Computed values

compound & space group & method & remark & result \\
\hline
IrCu & P4/nmm & HSE06 hybrid DFT & doubtful: it includes the strain energy of another functional's geometry & formation energy 0.06 eV/atom \\
Cs$_{2}$RbIr$_{3}$S$_{6}$ & #8 & r²SCAN+SOC & doubtful: it includes the strain energy of another functional's geometry & energy of mixing from CsIrS2 and RbIrS2 in the R3m structure 3.480 meV/atom \\